Simulation summary

We ran LDA on an ultrathin sheet of GeSb2Se2Te2 (-1% in-plane uniaxial strain perpendicular to the shortest lattice vector) (remark: doubtful) and found that its ionization potential is 4.5 eV.
When an ultrathin sheet of Pt4SeS7 (both in-plane lattice constants changed by +1%) is calculated with HSE06@PBE (remark: doubtful), the ionization potential is 6.9 eV.
We ran HSE on an ultrathin sheet of GaIn3Te4 and found that its ionization potential is 5.8 eV.
When a sheet of InGaSeTe (-1.2% biaxial strain in its plane) is calculated with SCAN (remark: doubtful), the ionization potential is 4.9 eV.
We ran LDA on an ultrathin sheet of MoSeTe (both in-plane lattice constants changed by +2.4%) (remark: doubtful) and found that its ionization potential is 5.8 eV.
When an ultrathin sheet of gallium monosulfide (both in-plane lattice constants changed by +2.4%) is calculated with HSE06@PBE, the ionization potential is 6.6 eV.
When an ultrathin sheet of GeBiSbS4 is calculated with GGA-PBE (remark: doubtful), the ionization potential is 5.7 eV.
We ran GGA-PBE on an ultrathin sheet of SnTiS4 and found that its ionization potential is 6.4 eV.
When an ultrathin sheet of As6SSe4Te4 (cell parameters taken from Sb6SSe4Te4) is calculated with WC (remark: doubtful: a control may not isolate what it is meant to, or may not be quite as described), the ionization potential is 5.5 eV.
When an ultrathin sheet of platinum disulphide is calculated with r²SCAN, the ionization potential is 6.7 eV.
When an ultrathin sheet of germanium(II) sulfide is calculated with HSE06@PBE, the ionization potential is 5.5 eV.
When an ultrathin sheet of GaInSe2 is calculated with GGA-PBEsol (remark: doubtful), the ionization potential is 6.1 eV.
When an ultrathin sheet of ZrHf4Se10 is calculated with HSEsol, the ionization potential is 6.2 eV.
We ran rSCAN on an ultrathin sheet of ScSbSeTe2 (cell parameters taken from AsSbSeTe2) and found that its ionization potential is 5.5 eV.
We ran MS2 on a sheet of GeSe (+1.5% biaxial strain in its plane) and found that its ionization potential is 4.6 eV.
When an ultrathin sheet of PtSnSe4 (both in-plane lattice constants changed by +0.75%) is calculated with optB88-vdW, the ionization potential is 5.7 eV.
When a sheet of GaSe (+1.6% uniaxial strain along a shortest lattice vector) is calculated with HSEsol, the ionization potential is 6.4 eV.
We ran GGA-PBE on an ultrathin sheet of zinc monoxide and found that its ionization potential is 4.3 eV.
When an ultrathin sheet of tungsten(IV) selenide (cell parameters taken from WS2) is calculated with LDA, the ionization potential is 5.2 eV.
When a sheet of Bi2S3 is calculated with PBE+D3(BJ), the ionization potential is 6.6 eV.
We ran HSEsol on an ultrathin sheet of ZnHgBr4 (cell parameters taken from CdZnBr4) and found that its ionization potential is 7.5 eV.
When an ultrathin sheet of WTeSe is calculated with SCAN (remark: doubtful), the ionization potential is 4.7 eV.
When an ultrathin sheet of tungsten(IV) sulfide (both in-plane lattice constants changed by +3%) is calculated with LDA, the ionization potential is 5.8 eV.
When an ultrathin sheet of BiSbTe3 (both in-plane lattice constants changed by +1.5%) is calculated with LDA, the ionization potential is 5.4 eV.